1. Zr3WCo2Si3 [Amm2]: WC density of states N(E) averaged over approximately E_F ± 0.4 eV 0.575 states/eV per atom
2. PdS2 [Pbca], (100) surface, 8.3 Å film: WC surface energy 0.76 J/m²
3. Mg2PCl [P-6m2]: HSE06 hybrid DFT calculated maximum bandgap in the neighbourhood of the Fermi energy 2.034 eV, calculated E_gap (HOMO-LUMO) 2.034 eV
4. LuGaO3(11-20) surface [R3c], 10.8-Å-thick slab: GGA-PBE surface energy 1.02 J/m²
5. TiVC2 [P4/mmm]: r2SCAN meta-GGA density of states N(E) averaged over approximately E_F ± 0.2 eV 0.410 states/eV per atom, average band velocity magnitude at E_F 4.582 10⁵ m/s
6. Hf3ZrC3N [Pmmm], v_C^{×} (next to 6 Hf), 32-atom supercell: GGA-PBE density of states N(E) averaged over approximately E_F ± 0.4 eV 0.210 states/eV per atom
7. FeCoB [Fmmm], (110) surface, 3.6 Å film: GGA-PBE mean nearest-neighbour distance 1.965 Å, slab thickness between the outermost nuclei 2.484 Å, smallest interatomic separation 1.815 Å
8. CsO3Cl [Pmn21], (100) surface, 13.1 Å film: HSE06@PBE calculated minimum direct energy gap 6.772 eV
9. Ta2Mo2CN(100) surface [I-4m2], 4.3-Å-thick slab: r2SCAN meta-GGA surface energy 2.14 J/m²
10. Ru2GaP(100) surface [P21], 4.7-Å-thick slab: GGA-PBE (remark: doubtful: it includes the strain energy of another functional's geometry) surface energy 1.78 J/m²
11. IrSbS [Pmn21], Se_S, 1-in-8 replacement: rev-vdW-DF2 (remark: doubtful: it includes the strain energy of another functional's geometry) ΔE_sub 0.35 eV
12. ordered Mg0.5Zn0.5O [P3m1], v_Zn^{×}, 36-atom supercell: GGA-PBEsol total magnetic moment per cell 2 Bohr magnetons, highest spin moment of any atom 0.240 Bohr magnetons
13. InGaAlP3 [P3m1]: GGA-PBE E_f -0.40 eV/atom
14. Bi2O3(0001) surface [R-3c], 4.6-Å-thick slab: HSE06@PBE conduction band minimum below the vacuum level 2.40 eV
15. MoSTe [P3m1], 2D slab, number of layers: 1: DFT-LDA calculated minimum direct energy gap 1.528 eV
16. MnP-type PdSi, Pd_i^{×}, supercell size: 32 atoms, chemical potential limit: Si-rich: PET-OMat-S (machine-learned potential) formation energy E_f 2.02 eV
17. full-Heusler Ni2MnSn(110) surface, 8.4-Å-thick slab: PET-OMat-S (machine-learned potential) surface energy 1.28 J/m²
18. B4PN3 [P-43m]: r2SCAN meta-GGA electron effective mass 0.35 m_0
19. InGaSe2 [P-3m1], sheet, 3 layers: r2SCAN+rVV10 (remark: doubtful) ionization potential 5.85 eV
20. CsCNO(100) surface [Pnma], 3.9-Å-thick slab: GGA-PBEsol surface energy 0.10 J/m²
21. B3N2P [Cm]: GFN1-xTB (tight binding) calculated maximum bandgap in the neighbourhood of the Fermi energy 2.666 eV, calculated E_gap (HOMO-LUMO) 2.666 eV
22. Sc3In2GaN6(010) surface [C2/m], 14.4-Å-thick slab: HSE06 hybrid DFT calculated electronic band gap 1.66 eV
23. Ga2BP3 [Cc], B_i^{×}, 36-atom cell, μ_i = μ_i(pure element): DFT-LDA (remark: doubtful) formation energy E_f 3.22 eV
24. TlGaGe2Te2 [R3m], 2D slab, number of layers: 1: DFT-LDA energy of cleavage 0.18 J/m²
25. Ga3P2As [P3m1], (11-20) surface, 5.8 Å film: HSE06@PBE ionization potential 5.62 eV
26. FeCoB2 [Pmn21]: PET-OMat-S (machine-learned potential) (remark: without LO-TO splitting) highest optical phonon frequency at Γ 730 1/cm
27. CuPt-ordered Ga2PAs [R3m], neutral As-on-Ga antisite (next to 3 As and 1 P), 28-atom cell, from the pure elements: rSCAN (remark: doubtful: it includes the strain energy of another functional's geometry) formation energy E_f 2.54 eV
28. Y2AsBr3 [P4/mmm], Sn substituting for As, 1 in 4: DFT-LDA ΔE_sub 1.06 eV
29. rock-salt NbC [Fm-3m]: RPBE (remark: doubtful: it includes the strain energy of another functional's geometry) E_f -0.62 eV/atom; vs measured: formation enthalpy -33 kcal/mol (NaCl type, 298 K)
30. ordered Ta0.5Nb0.5P [Imm2], v_Ta^{×}, 36-atom cell, μ_i = μ_i(pure element): GGA-PBEsol (remark: doubtful: it includes the strain energy of another functional's geometry) formation energy E_f 4.67 eV
31. Sr2HfSiO6(110) surface [Fm-3m], 8.2-Å-thick slab: GGA-PBEsol conduction band minimum below the vacuum level 3.89 eV
32. Ga2Al3AsSb4 [Imm2]: GGA-PBE calculated minimum direct energy gap 0.463 eV